β-Mg2Si by DFT (LDA) → calculated gap between filled and empty levels 0.146 eV
L10 NiPd by RPBE → lowest optical phonon at the zone centre (negative if imaginary) 173.8 cm⁻¹